Calculated properties

## monoclinic hafnium oxide, Cu interstitial defect complexed with a Si dopant on a Hf site, charge -1, C1 symmetry, atom: the defect's Si, with 3 O and 1 Cu as neighbours
DFT-r2SCAN results
on-site force constant (stiffest axis, with all other atoms held): 36.5 eV/Å²
on-site force constant (middle axis, with all other atoms held): 27.5 eV/Å²
on-site force constant (softest axis, with all other atoms held): 22.3 eV/Å²

## a-SiO2 functionalized with OH at 4.1 groups/nm², surface O atom (bonded to Si, and to Hf of the adsorbate; 0.4 Å below the adsorbate-free surface's top heavy atom) beside the adsorbed product of the step O-H* + O-Hf(NEtMe)3* → (O)2Hf(NEtMe)2* + HNEtMe (earlier: Hf(NEtMe)4 binds at O-H and loses NEtMe as HNEtMe), coverage 0.69 per nm²
r2SCAN ΔSCF on r2SCAN+rVV10 geometries results
remark: its lab check passed, but had no case like this; one small patch, and a learned potential made the glass; the surface is metastable, as it has a lower form; the product may have lower forms
core-level O 1s binding energy (from the vacuum level of the adsorbate-free surface, calibrated to one measured line): 536.80 eV
core-level O 1s binding-energy shift (relative to the substrate's own line): -1.41 eV
initial-state part of the O 1s shift (relative to the substrate's own line): -0.84 eV
final-state (screening) part of the O 1s shift (relative to the substrate's own line): -0.57 eV

## the reaction CH3CH2CH2C* → CH3CH2CHC* + H* on Si-terminated TiSi(210) (axes b < c < a)
RPBE//rev-vdW-DF2 results
activation barrier from the adsorbed reactant: 0.69 eV

## gas-phase dissociative ionization e⁻ + ZnMe(hmds) → ZnMe + hmds⁺ (rearranged) + 2 e⁻, hmds: bis(trimethylsilyl)amido
PBE0-D3(BJ)//ωB97X-D3(BJ) results
remark: not checked against measurements
thermochemical threshold energy at 0 K: 9.53 eV

## Si(111), with one H on each top Si atom, etch step (*Si)SiF3 + H2O2(g) → *Si(OH) + SiF3(OH)(g) (H2O2 breaking the last Si-Si back bond; once the site has reacted with 2 HF), 1.15 nm² cell
r2SCAN+rVV10 results
zero-point correction to the activation barrier (from the adsorbed state): -0.06 eV
zero-point correction to the transition-state energy (relative to the separated reactants): -0.01 eV
zero-point correction to the adsorption energy before reaction: 0.05 eV
zero-point correction to the reaction energy (from the separated reactants to the separated products): 0.02 eV

## low-density amorphous InGaZnO4 (5.53 g/cm³), In atom (neighbours O at 2.02, 2.07, 2.08 and 2.10 Å; nearest metal Zn at 3.20 Å; 4.49 Å from the defect) at an O vacancy holding one H (charge 0; as H on metal; the missing O was bonded to 1 In and 2 Zn; nearest metals Zn at 1.3 Å, Zn at 2.1 Å, In at 2.1 Å, Ga at 3.1 Å and Zn at 3.7 Å)
LAK on r2SCAN geometries results
remark: a learned potential made the glass; it may ionize in a larger cell; this form is never the stable one in HSE06
net s spin on the atom (in its PAW sphere): 0.004 electrons
net p spin on the atom (in its PAW sphere): 0.001 electrons
net d spin on the atom (in its PAW sphere): 0.000 electrons

## gas-phase dissociative ionization e⁻ + MoCl4(PMe3) → MoCl3(PMe3) + Cl⁺ + 2 e⁻
B2GP-PLYP-D3(BJ)//ωB97X-D3(BJ) results
remark: not checked against measurements; a ground state's spin is unsure
thermochemical threshold energy at 0 K: 16.36 eV

## adsorbate-free Ir(111), surface Ir atom (bonded to 9 Ir, and to Ru of the adsorbate; level with the adsorbate-free surface's top heavy atom; one of 2 alike) beside reacted RuCp2 (split into C10H8Ru (on Ir) and 2 × H (on Ir)), coverage 0.98 per nm²
r2SCAN on r2SCAN+rVV10 geometries results
remark: other products may be lower
Bader charge of Ir (ground state): -0.05 e
Bader charge of Ir (with the core hole, counting its charge): -0.20 e

## beta-silicon nitride, P dopant on a N site, charge +2, C3 symmetry, atom: the defect's P, with 1 N and 3 Si as neighbours
PBEsol at r2SCAN's lattice results
single-atom (Einstein) wavenumber (stiffest axis, with all other atoms held): 495 cm-1

## initially pristine α-Al2O3(0001) with HBr adsorbed at 2.9 nm⁻², 1.37 nm² cell
r2SCAN+rVV10 results
mean Bader charge (added Br bonded to 1 Al): -0.81 e
mean Br-Al bond length (added Br bonded to 1 Al): 2.258 Å

## gaseous RuCp(CO)2, name: dicarbonyl(cyclopentadienyl)ruthenium
binary-encounter-Bethe (BEB) theory on Hartree-Fock orbitals with an ωB97M-V threshold results
remark: not checked against measurements; Hartree-Fock's electronic state may differ from DFT's
electron-impact ionization rate coefficient (Maxwellian electrons, kT = 2 eV): 7.7e-16 m³/s
electron-impact ionization rate coefficient (Maxwellian electrons, kT = 3 eV): 4.8e-15 m³/s
electron-impact ionization rate coefficient (Maxwellian electrons, kT = 5 eV): 2.7e-14 m³/s
electron-impact ionization rate coefficient (Maxwellian electrons, kT = 10 eV): 1.3e-13 m³/s

## Zn at the (10-12)[1-210] symmetric tilt grain boundary in hcp Ru, substituting for Ru 3.4 Å from the boundary plane, one solute atom per 0.69 nm²
DFT-r2SCAN results
remark: this method missed its lab check
segregation energy from a substitutional site in bulk Ru (negative if bound): -0.22 eV

## clean copper (111) surface, MoCl5 adsorbed on a full inhibitor layer of pyridine (bound by pyridine → C5H4N* + ½ H2; 4.7 per nm²), less one molecule per cell,, 1.48 nm² cell, gas at 10 Pa
transition-state theory on rev-vdW-DF2//r2SCAN+rVV10 results
remark: not checked against measurements; with estimated vibrations
log10 of the equilibrium fractional coverage by the intact molecule, ignoring reactions (400 °C): 0.0

## clean molybdenum (110) surface, reaction [C5H7O2]* + Mo(cht)(CO)3 → [C5H7O2]Mo(cht)(CO)2* + CO (Mo(cht)(CO)3 = tricarbonyl(cycloheptatriene)molybdenum) at a full inhibitor layer of acetylacetone (enol) (bound by Hacac → C5H7O2* + ½ H2; 3.3 per nm²), 1.54 nm² cell
r2SCAN+rVV10 results
remark: an unconfirmed saddle
Bader charge of the reacting O atom at the transition state: -1.23 e
Bader charge of the reacting Mo atom at the transition state: 1.47 e
Bader charge of the reacting C atom at the transition state: 1.05 e

## the reaction MoCl4* → MoCl3* + Cl* on Si-terminated hexagonal MoSi2(10-11)
harmonic transition-state theory on optB88-vdW//rev-vdW-DF2 results
remark: the same calculation in rev-vdW-DF2 missed its lab check on barriers; the surface itself rearranges; the barrier may be too low, as DFT didn't follow the whole path
log10 of the forward rate constant in s⁻¹ (200 °C): 12.3
log10 of the forward rate constant in s⁻¹ (300 °C): 12.3
log10 of the forward rate constant in s⁻¹ (400 °C): 12.3
log10 of the backward rate constant in s⁻¹ (300 °C, per site at unit coverages): 3.1
log10 of the reaction probability per collision from the gas (300 °C): 0.0

## O-enriched TiN(001)/monoclinic HfO2(010)/TiN(001) heterostructure (O excess of 3.7 nm⁻²), N atom (bonded to 5 Ti at 2.03 to 2.22 Å; in the electrode's outer plane) in a stack
PBEsol ΔSCF on r2SCAN geometries results
remark: atoms' shifts narrowly missed their lab check; one small model of the interface
core-level N 1s binding energy (from the Fermi level, calibrated to one measured line): 396.77 eV
core-level N 1s binding-energy shift (relative to the mean line inside the electrode): -0.61 eV
initial-state part of the N 1s shift (relative to the mean line inside the electrode): -0.56 eV
final-state (screening) part of the N 1s shift (relative to the mean line inside the electrode): -0.05 eV